Relaxed structures from a DFT study of these cases:
- bis(cyclopentadienyl)ruthenium adsorbed on amorphous SiO2 with 4.1 F per nm²
- the reaction RuCp2 → Ru(C5H5)* + C5H5* (opening one of the surface's Si-O bonds; RuCp2 = bis(cyclopentadienyl)ruthenium) on amorphous SiO2 with 4.1 F per nm²

They can include metastable forms and reference structures, such as a clean host or a free molecule. Learned potentials proposed many of the starting structures, and made any amorphous part.

A slab (C10F6H16O54RuSi29), relaxed in r2SCAN+rVV10 with the first 34 atoms held:
116
Lattice="12.0481 0 0 -0.1842 12.0409 0 0 0 30" pbc="T T F"
H 6.495 8.504 6
H 1.397 2.37 6.221
H 5.891 4.253 6.189
H 11.44 11.547 6.236
O 0.269 11.59 6.618
O 0.771 2.226 6.933
O 8.161 3.645 7.092
H 10.634 4.226 7.212
Si 6.606 3.958 7.436
Si 6.571 8.685 7.449
Si 0.771 0.764 7.654
O 7.192 10.182 7.744
H 2.94 4.14 7.884
Si 9.444 3.98 8.027
O 5.941 2.668 8.148
O 7.549 7.546 8.092
O 5.076 8.57 8.086
O 2.237 0.405 8.21
O 6.488 5.182 8.481
O 9.145 0.083 8.704
O 11.695 0.874 8.784
O 9.067 5.368 8.81
O 3.884 10.753 8.875
O 9.703 2.679 8.951
Si 7.654 6.183 8.968
Si 7.948 10.878 9
Si 3.326 0.06 9.346
Si 10.2 1.178 9.301
Si 4.285 9.267 9.312
O 8.806 9.659 9.647
O 2.968 8.441 9.835
O 6.863 11.426 10.101
O 5.329 9.28 10.562
O 2.308 11.819 10.685
Si 3.01 4.298 9.329
O 3.007 5.893 9.471
O 4.472 1.163 9.66
Si 5.358 2.516 9.661
O 4.378 3.746 9.989
O 1.796 3.59 10.137
O 7.307 6.46 10.518
Si 2.847 7.025 10.581
O 6.539 2.629 10.779
O 10.35 1.102 10.903
Si 9.185 9.482 11.222
O 1.406 6.794 11.295
O 10.666 10.021 11.494
O 11.742 3.284 11.565
O 4.129 7.038 11.589
Si 1.313 3.313 11.661
O 9.007 7.966 11.738
Si 7.104 11.498 11.708
O 9.052 3.185 11.762
Si 10.464 2.368 11.919
Si 4.971 8.4 11.924
Si 7.614 2.45 11.975
Si 7.664 7.085 11.955
Si 2.004 0.288 12.136
O 7.955 0.875 12.052
O 8.151 10.354 12.098
O 1.97 1.921 12.196
O 0.318 11.817 12.351
O 6.407 7.953 12.523
O 1.738 4.574 12.622
O 5.851 11.357 12.73
Si 1.199 6.108 12.759
Si 11.413 10.609 12.8
O 4.003 9.261 12.884
O 7.985 5.922 13.022
O 0.232 9.353 13.336
O 2.75 11.61 13.251
O 10.728 1.83 13.409
O 11.736 6.068 13.378
O 7.092 2.821 13.468
O 1.936 7.191 13.733
O 10.358 11.253 13.867
Si 3.358 10.284 13.967
H 3.556 2.36 14.432
Si 1.138 8.484 14.359
Si 5.898 11.384 14.372
Si 10.26 0.704 14.458
Si 8.547 5.677 14.5
F 9.198 4.241 14.57
O 8.732 1.056 14.829
Si 7.371 1.926 14.806
O 6.185 0.843 14.926
H 1.06 3.316 14.876
Si 11.3 6.49 14.901
O 9.705 6.725 14.906
O 2.269 9.503 14.886
F 7.124 10.526 14.855
O 4.547 10.748 14.945
C 3.004 2.298 15.358
H 4.595 5.792 15.376
O 0.068 7.809 15.387
F 7.38 5.762 15.534
C 1.688 2.807 15.591
F 11.103 0.833 15.773
F 11.639 5.313 15.885
F 7.309 2.873 16.05
H 2.172 6.519 16.331
C 4.215 5.596 16.367
C 3.461 1.692 16.57
H 4.416 1.214 16.718
C 1.335 2.521 16.945
Ru 3.089 3.809 16.925
C 2.934 5.982 16.87
H 5.901 4.499 17.346
H 0.4 2.773 17.419
C 4.908 4.913 17.413
C 2.429 1.83 17.548
C 2.834 5.539 18.223
H 2.471 1.472 18.565
C 4.055 4.877 18.558
H 1.987 5.683 18.875
H 4.293 4.431 19.511

A slab (C10F6H16O54RuSi29), relaxed in r2SCAN+rVV10 with the first 34 atoms held:
116
Lattice="12.0481 0 0 -0.1842 12.0409 0 0 0 30" pbc="T T F"
H 6.495 8.504 6
H 1.397 2.37 6.221
H 5.891 4.253 6.189
H 11.44 11.547 6.236
O 0.269 11.59 6.618
O 0.771 2.226 6.933
O 8.161 3.645 7.092
H 10.634 4.226 7.212
Si 6.606 3.958 7.436
Si 6.571 8.685 7.449
Si 0.771 0.764 7.654
O 7.192 10.182 7.744
H 2.94 4.14 7.884
Si 9.444 3.98 8.027
O 5.941 2.668 8.148
O 7.549 7.546 8.092
O 5.076 8.57 8.086
O 2.237 0.405 8.21
O 6.488 5.182 8.481
O 9.145 0.083 8.704
O 11.695 0.874 8.784
O 9.067 5.368 8.81
O 3.884 10.753 8.875
O 9.703 2.679 8.951
Si 7.654 6.183 8.968
Si 7.948 10.878 9
Si 3.326 0.06 9.346
Si 10.2 1.178 9.301
Si 4.285 9.267 9.312
O 8.806 9.659 9.647
O 2.968 8.441 9.835
O 6.863 11.426 10.101
O 5.329 9.28 10.562
O 2.308 11.819 10.685
Si 3.011 4.298 9.328
O 3.009 5.892 9.47
O 4.472 1.163 9.66
Si 5.358 2.516 9.661
O 4.378 3.746 9.989
O 1.797 3.59 10.137
O 7.308 6.459 10.518
Si 2.847 7.024 10.579
O 6.54 2.629 10.778
O 10.35 1.102 10.903
Si 9.185 9.482 11.222
O 1.405 6.792 11.292
O 10.665 10.023 11.494
O 11.743 3.282 11.565
O 4.128 7.037 11.588
Si 1.314 3.312 11.661
O 9.008 7.966 11.737
Si 7.103 11.498 11.708
O 9.052 3.184 11.762
Si 10.464 2.367 11.919
Si 4.972 8.399 11.923
Si 7.614 2.45 11.974
Si 7.665 7.084 11.955
Si 2.005 0.287 12.136
O 7.955 0.875 12.051
O 8.15 10.353 12.098
O 1.972 1.92 12.198
O 0.318 11.817 12.352
O 6.407 7.951 12.523
O 1.737 4.573 12.621
O 5.85 11.359 12.73
Si 1.196 6.107 12.754
Si 11.412 10.61 12.801
O 4.005 9.259 12.886
O 7.987 5.922 13.023
O 0.229 9.353 13.337
O 2.749 11.606 13.25
O 10.726 1.829 13.409
O 11.733 6.069 13.373
O 7.091 2.821 13.467
O 1.934 7.189 13.73
O 10.357 11.253 13.868
Si 3.358 10.282 13.968
Si 1.138 8.481 14.358
Si 5.896 11.385 14.373
Si 10.257 0.704 14.459
H 3.575 2.329 14.451
Si 8.547 5.674 14.501
F 9.196 4.238 14.569
O 8.729 1.056 14.829
Si 7.369 1.928 14.806
O 6.182 0.845 14.927
H 1.072 3.275 14.869
Si 11.301 6.486 14.899
O 9.706 6.721 14.91
O 2.27 9.497 14.884
F 7.122 10.528 14.856
O 4.545 10.75 14.945
H 4.513 5.809 15.333
C 3.02 2.276 15.375
O 0.068 7.805 15.386
F 7.38 5.759 15.534
C 1.698 2.778 15.594
F 11.099 0.834 15.775
F 11.645 5.306 15.877
F 7.305 2.876 16.048
C 4.16 5.614 16.335
H 2.097 6.493 16.333
C 3.475 1.691 16.598
H 4.431 1.22 16.758
C 1.34 2.507 16.949
Ru 3.081 3.81 16.922
C 2.882 5.977 16.86
H 5.888 4.557 17.287
H 0.401 2.76 17.415
C 4.888 4.951 17.37
C 2.436 1.833 17.567
C 2.817 5.539 18.216
C 4.058 4.904 18.531
H 2.474 1.49 18.59
H 1.979 5.667 18.883
H 4.322 4.468 19.482

A slab (C10F6H16O54RuSi29), relaxed in r2SCAN+rVV10 with the first 34 atoms held:
116
Lattice="12.0481 0 0 -0.1842 12.0409 0 0 0 30" pbc="T T F"
H 6.495 8.504 6
H 1.397 2.37 6.221
H 5.891 4.253 6.189
H 11.44 11.547 6.236
O 0.269 11.59 6.618
O 0.771 2.226 6.933
O 8.161 3.645 7.092
H 10.634 4.226 7.212
Si 6.606 3.958 7.436
Si 6.571 8.685 7.449
Si 0.771 0.764 7.654
O 7.192 10.182 7.744
H 2.94 4.14 7.884
Si 9.444 3.98 8.027
O 5.941 2.668 8.148
O 7.549 7.546 8.092
O 5.076 8.57 8.086
O 2.237 0.405 8.21
O 6.488 5.182 8.481
O 9.145 0.083 8.704
O 11.695 0.874 8.784
O 9.067 5.368 8.81
O 3.884 10.753 8.875
O 9.703 2.679 8.951
Si 7.654 6.183 8.968
Si 7.948 10.878 9
Si 3.326 0.06 9.346
Si 10.2 1.178 9.301
Si 4.285 9.267 9.312
O 8.806 9.659 9.647
O 2.968 8.441 9.835
O 6.863 11.426 10.101
O 5.329 9.28 10.562
O 2.308 11.819 10.685
Si 3.006 4.301 9.33
O 2.989 5.894 9.487
O 4.471 1.165 9.66
Si 5.356 2.519 9.663
O 4.378 3.751 9.985
O 1.792 3.588 10.131
O 7.299 6.464 10.515
Si 2.836 7.031 10.594
O 6.53 2.625 10.793
O 10.347 1.104 10.903
Si 9.185 9.478 11.221
O 1.402 6.816 11.326
O 11.731 3.299 11.543
O 10.665 10.016 11.496
O 4.123 7.043 11.596
Si 1.302 3.322 11.656
O 9.002 7.962 11.736
Si 7.106 11.496 11.708
O 9.045 3.185 11.764
Si 10.463 2.377 11.908
Si 4.967 8.405 11.924
Si 7.611 2.445 11.984
Si 7.654 7.088 11.952
Si 2.001 0.297 12.128
O 7.958 0.871 12.057
O 8.154 10.353 12.099
O 1.952 1.923 12.177
O 0.32 11.814 12.346
O 6.403 7.963 12.524
O 1.723 4.581 12.612
O 5.857 11.352 12.735
Si 1.196 6.111 12.786
Si 11.421 10.604 12.796
O 3.998 9.272 12.881
O 7.958 5.92 13.017
O 0.247 9.351 13.323
O 2.748 11.629 13.255
O 10.745 1.838 13.394
O 11.737 6.074 13.418
O 7.107 2.802 13.489
O 1.94 7.191 13.763
O 10.381 11.254 13.876
Si 3.358 10.297 13.962
H 4.29 2.198 14.328
Si 1.142 8.491 14.366
Si 5.917 11.359 14.377
Si 10.305 0.715 14.454
Si 8.525 5.715 14.5
F 9.192 4.288 14.595
Si 7.412 1.912 14.826
F 7.119 10.461 14.847
O 8.787 1.062 14.86
C 3.543 2.755 14.869
Si 11.264 6.54 14.915
O 9.669 6.795 14.867
O 2.269 9.52 14.888
O 4.546 10.759 14.944
O 6.253 0.803 14.952
H 4.456 4.795 15.044
H 1.921 1.24 15.202
C 3.628 4.131 15.244
C 2.284 2.249 15.32
O 0.056 7.847 15.396
F 7.358 5.804 15.536
F 11.199 0.864 15.738
C 2.417 4.475 15.924
C 1.586 3.311 15.969
F 11.521 5.401 15.964
F 7.341 2.864 16.064
H 2.178 5.439 16.346
H 0.608 3.241 16.416
Ru 3.438 2.909 17.041
H 5.714 1.145 17.559
C 4.982 1.756 18.061
H 5.988 3.752 18.19
H 3.293 0.328 18.407
C 5.127 3.137 18.399
C 3.698 1.322 18.511
C 3.048 2.434 19.129
C 3.932 3.554 19.06
H 3.732 4.544 19.442
H 2.065 2.428 19.571

A slab (C10F6H16O54RuSi29), relaxed in r2SCAN+rVV10 with the first 34 atoms held:
116
Lattice="12.0481 0 0 -0.1842 12.0409 0 0 0 30" pbc="T T F"
H 6.495 8.504 6
H 1.397 2.37 6.221
H 5.891 4.253 6.189
H 11.44 11.547 6.236
O 0.269 11.59 6.618
O 0.771 2.226 6.933
O 8.161 3.645 7.092
H 10.634 4.226 7.212
Si 6.606 3.958 7.436
Si 6.571 8.685 7.449
Si 0.771 0.764 7.654
O 7.192 10.182 7.744
H 2.94 4.14 7.884
Si 9.444 3.98 8.027
O 5.941 2.668 8.148
O 7.549 7.546 8.092
O 5.076 8.57 8.086
O 2.237 0.405 8.21
O 6.488 5.182 8.481
O 9.145 0.083 8.704
O 11.695 0.874 8.784
O 9.067 5.368 8.81
O 3.884 10.753 8.875
O 9.703 2.679 8.951
Si 7.654 6.183 8.968
Si 7.948 10.878 9
Si 3.326 0.06 9.346
Si 10.2 1.178 9.301
Si 4.285 9.267 9.312
O 8.806 9.659 9.647
O 2.968 8.441 9.835
O 6.863 11.426 10.101
O 5.329 9.28 10.562
O 2.308 11.819 10.685
Si 3.01 4.298 9.328
O 3.008 5.893 9.471
O 4.472 1.163 9.66
Si 5.358 2.516 9.661
O 4.378 3.746 9.989
O 1.796 3.59 10.136
O 7.307 6.459 10.518
Si 2.847 7.025 10.58
O 6.539 2.629 10.779
O 10.35 1.102 10.903
Si 9.186 9.482 11.222
O 1.406 6.794 11.293
O 10.666 10.021 11.495
O 11.742 3.284 11.564
O 4.129 7.037 11.588
Si 1.313 3.313 11.66
O 9.007 7.966 11.738
Si 7.104 11.497 11.708
O 9.052 3.184 11.762
Si 10.464 2.368 11.919
Si 4.971 8.4 11.923
Si 7.614 2.45 11.975
Si 7.664 7.085 11.955
Si 2.005 0.287 12.136
O 7.954 0.875 12.053
O 8.151 10.354 12.098
O 1.97 1.92 12.197
O 0.319 11.816 12.352
O 6.407 7.953 12.522
O 1.738 4.574 12.62
O 5.851 11.356 12.729
Si 1.197 6.108 12.756
Si 11.413 10.609 12.801
O 4.001 9.26 12.883
O 7.983 5.923 13.023
O 0.23 9.353 13.339
O 2.751 11.609 13.251
O 10.728 1.83 13.409
O 11.735 6.069 13.375
O 7.09 2.821 13.468
O 1.935 7.191 13.731
O 10.357 11.254 13.867
Si 3.358 10.282 13.967
Si 1.138 8.482 14.36
Si 5.898 11.382 14.372
Si 10.259 0.705 14.458
H 3.605 2.348 14.451
Si 8.547 5.677 14.501
F 9.197 4.241 14.569
O 8.731 1.057 14.829
Si 7.37 1.926 14.806
O 6.184 0.843 14.924
H 1.101 3.301 14.855
Si 11.3 6.487 14.9
O 9.705 6.724 14.907
O 2.269 9.5 14.885
F 7.125 10.526 14.855
O 4.548 10.746 14.944
C 3.039 2.287 15.368
H 4.604 5.787 15.388
O 0.068 7.806 15.388
F 7.381 5.762 15.536
C 1.717 2.794 15.58
F 11.102 0.835 15.773
F 11.64 5.307 15.88
F 7.305 2.874 16.049
H 2.175 6.508 16.331
C 4.219 5.59 16.378
C 3.478 1.684 16.588
H 4.432 1.209 16.752
C 1.345 2.509 16.929
Ru 3.097 3.801 16.932
C 2.936 5.973 16.874
H 0.402 2.761 17.387
H 5.904 4.498 17.365
C 4.91 4.909 17.427
C 2.431 1.822 17.55
C 2.83 5.531 18.227
H 2.457 1.467 18.569
C 4.051 4.873 18.568
H 1.979 5.671 18.874
H 4.285 4.426 19.522

A slab (C10F6H16O54RuSi29), relaxed in r2SCAN+rVV10 with the first 34 atoms held:
116
Lattice="12.0481 0 0 -0.1842 12.0409 0 0 0 30" pbc="T T F"
H 6.495 8.504 6
H 1.397 2.37 6.221
H 5.891 4.253 6.189
H 11.44 11.547 6.236
O 0.269 11.59 6.618
O 0.771 2.226 6.933
O 8.161 3.645 7.092
H 10.634 4.226 7.212
Si 6.606 3.958 7.436
Si 6.571 8.685 7.449
Si 0.771 0.764 7.654
O 7.192 10.182 7.744
H 2.94 4.14 7.884
Si 9.444 3.98 8.027
O 5.941 2.668 8.148
O 7.549 7.546 8.092
O 5.076 8.57 8.086
O 2.237 0.405 8.21
O 6.488 5.182 8.481
O 9.145 0.083 8.704
O 11.695 0.874 8.784
O 9.067 5.368 8.81
O 3.884 10.753 8.875
O 9.703 2.679 8.951
Si 7.654 6.183 8.968
Si 7.948 10.878 9
Si 3.326 0.06 9.346
Si 10.2 1.178 9.301
Si 4.285 9.267 9.312
O 8.806 9.659 9.647
O 2.968 8.441 9.835
O 6.863 11.426 10.101
O 5.329 9.28 10.562
O 2.308 11.819 10.685
Si 3.01 4.298 9.328
O 3.007 5.893 9.47
O 4.472 1.163 9.66
Si 5.358 2.517 9.661
O 4.378 3.746 9.989
O 1.796 3.59 10.138
O 7.308 6.459 10.518
Si 2.848 7.025 10.58
O 6.54 2.63 10.779
O 10.351 1.103 10.903
Si 9.186 9.482 11.221
O 1.407 6.794 11.295
O 10.667 10.021 11.493
O 11.743 3.284 11.567
O 4.129 7.037 11.587
Si 1.314 3.313 11.662
O 9.008 7.966 11.738
Si 7.104 11.497 11.708
O 9.052 3.184 11.764
Si 10.465 2.367 11.92
Si 4.971 8.4 11.924
Si 7.614 2.45 11.975
Si 7.664 7.085 11.955
Si 2.005 0.287 12.136
O 7.954 0.875 12.051
O 8.152 10.354 12.098
O 1.971 1.92 12.197
O 0.319 11.816 12.353
O 6.408 7.954 12.522
O 1.74 4.574 12.623
O 5.851 11.357 12.73
Si 1.2 6.109 12.759
Si 11.413 10.608 12.8
O 4.002 9.259 12.884
O 7.985 5.923 13.023
O 0.23 9.352 13.337
O 2.751 11.609 13.25
O 10.728 1.828 13.41
O 11.737 6.068 13.377
O 7.09 2.821 13.468
O 1.937 7.191 13.733
O 10.357 11.251 13.865
Si 3.358 10.283 13.967
Si 1.138 8.483 14.36
Si 5.898 11.383 14.372
Si 10.257 0.701 14.457
H 3.579 2.303 14.452
Si 8.548 5.675 14.5
F 9.199 4.239 14.566
O 8.728 1.053 14.826
Si 7.369 1.926 14.805
O 6.182 0.843 14.926
H 1.082 3.275 14.857
Si 11.302 6.487 14.901
O 9.706 6.722 14.908
O 2.267 9.505 14.886
F 7.124 10.527 14.856
O 4.548 10.746 14.944
C 3.013 2.248 15.369
H 4.587 5.751 15.375
O 0.069 7.807 15.388
F 7.381 5.757 15.535
C 1.696 2.765 15.582
F 11.097 0.829 15.774
F 11.644 5.308 15.881
F 7.31 2.872 16.049
H 2.161 6.471 16.328
C 4.207 5.555 16.366
C 3.45 1.644 16.59
H 4.402 1.166 16.755
C 1.325 2.488 16.933
Ru 3.085 3.768 16.928
C 2.926 5.939 16.869
H 5.897 4.465 17.347
H 0.385 2.747 17.392
C 4.903 4.876 17.413
C 2.407 1.794 17.554
C 2.828 5.499 18.223
H 2.432 1.442 18.573
C 4.05 4.841 18.558
H 1.981 5.641 18.875
H 4.29 4.397 19.512

A slab (C10F6H16O54RuSi29), relaxed in r2SCAN+rVV10 with the first 34 atoms held:
116
Lattice="12.0481 0 0 -0.1842 12.0409 0 0 0 30" pbc="T T F"
H 6.495 8.504 6
H 1.397 2.37 6.221
H 5.891 4.253 6.189
H 11.44 11.547 6.236
O 0.269 11.59 6.618
O 0.771 2.226 6.933
O 8.161 3.645 7.092
H 10.634 4.226 7.212
Si 6.606 3.958 7.436
Si 6.571 8.685 7.449
Si 0.771 0.764 7.654
O 7.192 10.182 7.744
H 2.94 4.14 7.884
Si 9.444 3.98 8.027
O 5.941 2.668 8.148
O 7.549 7.546 8.092
O 5.076 8.57 8.086
O 2.237 0.405 8.21
O 6.488 5.182 8.481
O 9.145 0.083 8.704
O 11.695 0.874 8.784
O 9.067 5.368 8.81
O 3.884 10.753 8.875
O 9.703 2.679 8.951
Si 7.654 6.183 8.968
Si 7.948 10.878 9
Si 3.326 0.06 9.346
Si 10.2 1.178 9.301
Si 4.285 9.267 9.312
O 8.806 9.659 9.647
O 2.968 8.441 9.835
O 6.863 11.426 10.101
O 5.329 9.28 10.562
O 2.308 11.819 10.685
Si 3.005 4.302 9.33
O 2.991 5.895 9.485
O 4.471 1.164 9.66
Si 5.356 2.519 9.663
O 4.377 3.751 9.986
O 1.791 3.593 10.133
O 7.299 6.464 10.515
Si 2.837 7.031 10.593
O 6.53 2.626 10.793
O 10.346 1.104 10.903
Si 9.185 9.478 11.221
O 1.404 6.815 11.326
O 11.73 3.299 11.546
O 10.666 10.017 11.496
O 4.125 7.043 11.595
Si 1.302 3.323 11.658
O 9.002 7.963 11.736
Si 7.106 11.495 11.708
O 9.044 3.185 11.765
Si 10.462 2.377 11.91
Si 4.967 8.405 11.924
Si 7.61 2.446 11.985
Si 7.654 7.088 11.952
Si 2.001 0.297 12.128
O 7.955 0.871 12.059
O 8.155 10.354 12.099
O 1.953 1.923 12.174
O 0.319 11.815 12.348
O 6.404 7.963 12.523
O 1.722 4.581 12.617
O 5.856 11.348 12.733
Si 1.195 6.111 12.786
Si 11.42 10.604 12.797
O 3.996 9.271 12.88
O 7.959 5.92 13.018
O 0.248 9.352 13.323
O 2.748 11.628 13.255
O 10.743 1.836 13.395
O 11.734 6.077 13.415
O 7.106 2.804 13.49
O 1.938 7.189 13.766
O 10.379 11.254 13.876
Si 3.357 10.296 13.963
H 4.22 2.103 14.319
Si 1.141 8.491 14.366
Si 5.917 11.356 14.375
Si 10.301 0.714 14.456
Si 8.525 5.714 14.5
F 9.19 4.286 14.595
Si 7.408 1.912 14.826
F 7.12 10.461 14.846
O 6.251 0.801 14.946
O 8.784 1.065 14.862
C 3.495 2.678 14.873
Si 11.264 6.541 14.914
O 9.669 6.792 14.87
O 2.268 9.521 14.888
O 4.546 10.757 14.943
H 4.495 4.67 15.107
H 1.809 1.224 15.165
C 2.215 2.214 15.309
C 3.638 4.038 15.286
O 0.053 7.849 15.395
F 7.357 5.802 15.535
F 11.194 0.86 15.741
C 1.562 3.286 15.988
C 2.442 4.414 15.975
F 11.529 5.4 15.96
F 7.328 2.862 16.065
H 0.582 3.246 16.434
H 2.243 5.377 16.421
Ru 3.392 2.775 17.046
H 5.677 1.01 17.508
C 4.929 1.584 18.031
H 3.249 0.121 18.26
H 5.911 3.579 18.289
C 3.642 1.112 18.43
C 5.053 2.944 18.447
C 2.968 2.182 19.096
C 3.841 3.313 19.107
H 1.976 2.141 19.516
H 3.622 4.277 19.539

A slab (C10F6H16O54RuSi29), relaxed in r2SCAN+rVV10 with the first 34 atoms held:
116
Lattice="12.0481 0 0 -0.1842 12.0409 0 0 0 30" pbc="T T F"
H 6.495 8.504 6
H 1.397 2.37 6.221
H 5.891 4.253 6.189
H 11.44 11.547 6.236
O 0.269 11.59 6.618
O 0.771 2.226 6.933
O 8.161 3.645 7.092
H 10.634 4.226 7.212
Si 6.606 3.958 7.436
Si 6.571 8.685 7.449
Si 0.771 0.764 7.654
O 7.192 10.182 7.744
H 2.94 4.14 7.884
Si 9.444 3.98 8.027
O 5.941 2.668 8.148
O 7.549 7.546 8.092
O 5.076 8.57 8.086
O 2.237 0.405 8.21
O 6.488 5.182 8.481
O 9.145 0.083 8.704
O 11.695 0.874 8.784
O 9.067 5.368 8.81
O 3.884 10.753 8.875
O 9.703 2.679 8.951
Si 7.654 6.183 8.968
Si 7.948 10.878 9
Si 3.326 0.06 9.346
Si 10.2 1.178 9.301
Si 4.285 9.267 9.312
O 8.806 9.659 9.647
O 2.968 8.441 9.835
O 6.863 11.426 10.101
O 5.329 9.28 10.562
O 2.308 11.819 10.685
Si 3.014 4.296 9.334
O 3.011 5.89 9.475
O 4.473 1.165 9.662
Si 5.367 2.516 9.673
O 4.389 3.751 9.992
O 1.813 3.582 10.158
O 7.276 6.452 10.513
Si 2.837 7.024 10.583
O 6.514 2.623 10.841
O 10.327 1.068 10.901
Si 9.186 9.442 11.221
O 1.396 6.793 11.284
O 11.723 3.241 11.528
O 10.682 9.932 11.509
O 4.127 7.04 11.587
O 9.05 3.169 11.737
Si 1.287 3.309 11.67
O 8.969 7.925 11.718
Si 7.113 11.476 11.704
Si 10.45 2.34 11.906
Si 4.942 8.421 11.912
Si 7.625 2.439 12.014
Si 7.609 7.086 11.955
Si 1.982 0.278 12.132
O 7.933 0.857 12.089
O 8.178 10.351 12.094
O 1.937 1.911 12.224
O 0.305 11.773 12.325
O 6.384 8.025 12.511
O 1.638 4.576 12.639
O 5.843 11.301 12.701
Si 1.135 6.129 12.756
Si 11.439 10.536 12.8
H 4.845 4.269 12.854
O 3.953 9.273 12.856
O 7.708 5.936 13.082
O 11.67 6.204 13.326
O 2.716 11.619 13.278
O 10.693 1.8 13.401
O 0.295 9.323 13.353
O 7.251 2.808 13.558
O 1.975 7.154 13.716
C 4.746 4.413 13.922
O 10.392 11.193 13.873
Si 3.335 10.279 13.965
H 4.795 6.537 14.234
Si 5.899 11.333 14.337
Si 1.185 8.427 14.385
Si 10.302 0.646 14.45
H 3.695 2.633 14.584
C 5.242 5.617 14.642
Si 7.067 5.966 14.572
O 9.659 7.358 14.689
C 4.154 3.586 14.812
Si 11.09 6.704 14.801
F 7.106 10.444 14.82
O 6.22 0.786 14.886
O 8.785 0.945 14.901
Si 7.434 1.842 14.859
O 2.3 9.471 14.915
O 4.541 10.733 14.929
F 7.127 7.442 15.24
O 0.162 7.755 15.43
F 7.951 5.063 15.498
F 11.217 0.799 15.722
F 11.132 5.426 15.733
C 4.207 4.184 16.133
C 4.819 5.386 16.058
F 7.349 2.678 16.173
Ru 8.952 8.37 16.289
H 11.151 10.09 16.801
H 5.003 6.079 16.867
H 8.658 11.134 16.924
H 3.806 3.732 17.029
C 10.293 9.628 17.265
C 8.97 10.193 17.352
C 10.259 8.344 17.899
H 11.086 7.655 17.993
C 8.13 9.279 18.047
H 7.074 9.405 18.232
C 8.911 8.123 18.362
H 8.553 7.228 18.85
